When Sn substituting for Ge (8-fold site) in Pd25Ge9 in P-3 (1 in 9) is calculated with r²SCAN, the density of states within about 0.4 eV of the Fermi level is 0.409 states/eV per atom.
We ran optB88-vdW on Si substituting for P in BaGaP2O8 in C2/m, monoclinic (1 in 6) and found that its density of states within about 0.4 eV of the Fermi level is 0.741 states/eV per atom.
When CaRhSiN in P4/nmm, no. 129 is calculated with LAK, the density of states within about 0.4 eV of the Fermi level is 0.169 states/eV per atom.
We ran r²SCAN on Pt substituting for Au in Mg3Au2Zn in P4/mmm (1 in 16) and found that its density of states within about 0.4 eV of the Fermi level is 0.262 states/eV per atom.
We ran r2SCAN+SOC on neutral P on the Se site (P<sub>Se</sub>) in La<sub>3</sub>PSe<sub>2</sub> in Immm, no. 71 (30-atom cell) and found that its density of states within about 0.4 eV of the Fermi level is 0.430 states/eV per atom.
We ran r2SCAN+rVV10 on a Pt-for-Co substitution (Pt<sub>Co</sub>) (site 2 of 3) in VCo<sub>7</sub> in P-6m2, no. 187 (1 in 21) (remark: doubtful) and found that its density of states within about 0.4 eV of the Fermi level is 0.799 states/eV per atom, its spin polarisation near the Fermi level is -61.68 %, its net spin moment of the cell is 26.14 μB and its largest spin moment on one atom is 1.945 μB.
We ran optPBE-vdW on Ta8Cd2C4AsP in Imm2 and found that its density of states within about 0.4 eV of the Fermi level is 0.324 states/eV per atom.
When a Hf-for-Zr substitution (Hf<sub>Zr</sub>) in ZrTiIr in C2/m, no. 12 (1 in 12) is calculated with GGA-PBEsol (remark: doubtful: it relaxed to a cell whose proportions differ from the given one's by over 8%), the density of states within about 0.4 eV of the Fermi level is 0.795 states/eV per atom.
When a neutral vacant Si site (Va<sub>Si</sub>) (site 4 of 4) in RuCo<sub>7</sub>Si<sub>8</sub> in R3, no. 146 (32-atom cell) is calculated with GGA-PBEsol, the density of states within about 0.4 eV of the Fermi level is 0.698 states/eV per atom, the spin polarisation near the Fermi level is -11.83 %, the net spin moment of the cell is 2.496 μB and the largest spin moment on one atom is 0.295 μB.
We ran AM05 on a Co-for-Fe substitution (Co<sub>Fe</sub>) in V<sub>5</sub>MoFe<sub>2</sub> in I4/mmm, no. 139 (25% Co) and found that its density of states within about 0.4 eV of the Fermi level is 0.977 states/eV per atom, its spin polarisation near the Fermi level is 6.17 %, its net spin moment of the cell is 0.798 μB and its largest spin moment on one atom is 0.470 μB.
When Li substituting for Au in Au2Ag7Sn3 in Amm2 (1 in 6) is calculated with HISS (remark: doubtful), the density of states within about 0.4 eV of the Fermi level is 0.261 states/eV per atom.
We ran OFR2 on Nb<sub>3</sub>Mo<sub>13</sub> in Amm2, no. 38 and found that its density of states within about 0.4 eV of the Fermi level is 0.552 states/eV per atom.
When neutral Ir on the Cu site (Ir<sub>Cu</sub>) in IrCuAl<sub>2</sub> in Fm-3m, no. 225 (32-atom cell) is calculated with GGA-PBEsol, the density of states within about 0.4 eV of the Fermi level is 0.326 states/eV per atom.
When VB2 in P-3m1 is calculated with HISS+SOC, the density of states within about 0.4 eV of the Fermi level is 0.269 states/eV per atom.
We ran GGA-PBEsol on a neutral vacant Mo site (Va<sub>Mo</sub>) in TaNb<sub>6</sub>MoC<sub>4</sub> in P3m1, no. 156 (48-atom cell) and found that its density of states within about 0.4 eV of the Fermi level is 0.513 states/eV per atom.
When RhAgAuZn<sub>3</sub> in I4/mmm, no. 139 is calculated with HSE03, the density of states within about 0.4 eV of the Fermi level is 0.219 states/eV per atom and the energy of mixing from RhAu2Zn3 and RhAg2Zn3 in the P4/mmm structure is -14.31 meV/atom.
We ran MS0 on a neutral In vacancy (14-fold site) in SrAg4In8 in C2/m (26-atom cell) and found that its density of states within about 0.4 eV of the Fermi level is 0.334 states/eV per atom.
We ran SG4 on a neutral W vacancy (site 1 of 7) in Ta4NbW11 in P-4m2 (32-atom cell) and found that its density of states within about 0.4 eV of the Fermi level is 0.595 states/eV per atom.
When a neutral Nb vacancy in TaNbSn in I4mm (27-atom cell) is calculated with r²SCAN, the density of states within about 0.4 eV of the Fermi level is 0.516 states/eV per atom.
We ran r²SCAN on a Li-for-Mg substitution (Li<sub>Mg</sub>) (4-fold site) in dimagnesium germanide (Mg<sub>2</sub>Ge) in P31m, no. 157 (1 in 18) and found that its density of states within about 0.4 eV of the Fermi level is 0.205 states/eV per atom.
When a Bi-for-Nd substitution (Bi<sub>Nd</sub>) in NdTlS<sub>2</sub> in R-3m, no. 166 (1 in 7) is calculated with GGA-PBEsol, the density of states within about 0.4 eV of the Fermi level is 0.949 states/eV per atom, the spin polarisation near the Fermi level is 99.38 %, the net spin moment of the cell is 18 μB and the largest spin moment on one atom is 2.899 μB.
When Y<sub>6</sub>Cu<sub>6</sub>TeSe<sub>2</sub> in P-62m, no. 189 is calculated with DFT-LDA, the density of states within about 0.4 eV of the Fermi level is 0.631 states/eV per atom.
When a Ta-for-Zr substitution (Ta<sub>Zr</sub>) in Hf<sub>3</sub>ZrBi<sub>2</sub>P<sub>2</sub> in P3m1, no. 156 (1 in 4) is calculated with HISS, the density of states within about 0.4 eV of the Fermi level is 0.203 states/eV per atom.
We ran r2SCAN+SOC on a Mg-for-Ta substitution (Mg<sub>Ta</sub>) in cubic tantalum monocarbide (1 in 16) (remark: doubtful) and found that its density of states within about 0.4 eV of the Fermi level is 0.316 states/eV per atom.
We ran GGA-PBEsol on a neutral native Sn interstitial (Sn<sub>i</sub>) in Sr<sub>2</sub>Pt<sub>4</sub>Ga<sub>3</sub>Sn in P-4m2, no. 115 (30-atom cell) (remark: doubtful: a label or description may not fit the structure that was computed) and found that its density of states within about 0.4 eV of the Fermi level is 0.441 states/eV per atom.
When an Ir-for-Pt substitution (Ir<sub>Pt</sub>) in CaYPt<sub>2</sub> in Fm-3m, no. 225 (1 in 16) is calculated with HSEsol, the density of states within about 0.4 eV of the Fermi level is 0.347 states/eV per atom.
When an Ir-for-Al substitution (Ir<sub>Al</sub>) (6-fold site) in δ-Pd<sub>2</sub>Al<sub>3</sub> (1 in 18) is calculated with r²SCAN, the density of states within about 0.4 eV of the Fermi level is 0.317 states/eV per atom.
When CrRh<sub>8</sub> in I4/mmm, no. 139 is calculated with MS-PBEl, the density of states within about 0.4 eV of the Fermi level is 1.016 states/eV per atom.
When an As-for-Sb substitution (As<sub>Sb</sub>) in skutterudite SrRu<sub>4</sub>Sb<sub>12</sub> (1 in 24) is calculated with r2SCAN+SOC, the density of states within about 0.4 eV of the Fermi level is 0.589 states/eV per atom.
When SnGe<sub>3</sub>Si<sub>10</sub> in R3m, no. 160 is calculated with SOGGA, the density of states within about 0.4 eV of the Fermi level is 0.104 states/eV per atom.
We ran HSE on LaScZn2 in P4/mmm and found that its density of states within about 0.4 eV of the Fermi level is 0.727 states/eV per atom.
We ran N12 on Au substituting for Pd in BaPd2P in I41/amd (1 in 16) and found that its density of states within about 0.4 eV of the Fermi level is 0.337 states/eV per atom.